Calculated properties

Within PET-OMAD-S (machine-learned potential), rhombohedral Bi1 I6 In1 Rb2 [No. 146] is found to have a formation energy per atom of -1.0 eV per atom.
B2 RhIn ((001) biaxial strain, ε = -3%) was studied in HSE03 (remark: doubtful), where its strain energy equals -3.255 meV per atom.
Within r²SCAN, rhombohedral Ge1 Mo3 Sn1 W3 [No. 146] is found to have a mean atomic volume of 16 A^3/atom.
Ag2Cu3In [P-62m] was studied in GGA-PBEsol, where its electrical resistivity at 300 K equals 7 μΩ cm.
Within r²SCAN+D3(BJ), tetragonal Ba4 Hf3 O10 [No. 139] (at p = 2 GPa) is found to have a mean atomic volume of 15 A^3/atom.
monoclinic Cu2 Mn1 Se3 Sn1 Te1 [No. 8] was studied in GGA-PBEsol, where its DOS near E_F (about ±0.2 eV) equals 0.245 states/eV per atom, its near-E_F spin polarization equals 7.43 %, its G_H equals 18.70 GPa, its aggregate Young's modulus Y (VRH) equals 50.79 GPa, its largest local spin magnetic moment μ_spin equals 3.978 μ_B and its ν (Hill average) equals 0.358.
Within SevenNet-l3i5 (machine-learned potential), orthorhombic B2 Cr1 Fe1 [No. 38] is found to have a lowest optical-branch frequency at the BZ center (negative for an imaginary mode) of 199.6 cm^-1.
Within GGA-PBEsol, rhombohedral Al1 Li1 Y4 Zn2 [No. 166] is found to have a lowest optical-branch frequency at the BZ center (negative for an imaginary mode) of 80.29 cm^-1, a phonon contribution to the basal-plane electrical resistivity at room temperature of 92.27 μΩ cm, a c-axis resistivity due to electron-phonon scattering at room temperature of 100.6 μΩ cm, an electron-phonon interaction constant lambda of 0.447 and a mean free path of electrons at room temperature of 2.272 nm.
Within GGA-PBEsol, monoclinic Pb2 Se3 Te1 Zn2 [No. 6] is found to have a S-wave velocity of the polycrystalline material of 1.629 km s⁻¹ and an elastic Debye temperature θ_D of 178.9 K.
rhombohedral Ag2 Mo1 [No. 166] was studied in r²SCAN, where its DOS near E_F (about ±0.2 eV) equals 0.662 states/eV per atom, its Fermi-surface average of v_F equals 6.312 10⁵ m/s, its intraband plasma frequency ω_p (isotropic average) equals 7.311 eV, its Drude ħω_p (ab-plane component) equals 7.695 eV, its c-axis unscreened plasma energy equals 6.474 eV and its orientationally averaged ρλ figure of merit equals 7.029 10⁻¹⁶ Ω m².
Within r²SCAN, L12 CrPd3 [No. 221] (shear strain of +4.5% between the [110] and [001] directions) (remark: not the ground state; without LO-TO splitting) is found to have a maximum zone-center phonon frequency (no LO-TO splitting) of 230 cm^-1.
Within PET-OMat-S (machine-learned potential), wurtzite ZnTe [P63mc] (+2.25% shear strain between [1-100] and [11-20]) is found to have a strain energy of 0.871 meV per atom and a τ_shear of 0.432 GPa.
tetragonal Pb4 S5 Zn1 [No. 119] was studied in HSE06, where its calculated min. direct gap equals 1.337 eV.
cubic Al1 Ca3 O1 [No. 221] (-1% uniaxial deformation along [110]) was studied in LDA, where its lowest optical-branch frequency at the BZ center (negative for an imaginary mode) equals 145.5 cm^-1.
Within GGA-PBEsol, orthorhombic La1 Pd1 Rh1 Y1 [No. 38] is found to have a lowest optical-branch frequency at the BZ center (negative for an imaginary mode) of 75.38 cm^-1.
orthorhombic Ga1 In1 N4 Sc2 [No. 65] ((100) biaxial strain, ε = +3.6%) was studied in HSE06, where its calculated energy band gap equals 0.8 eV.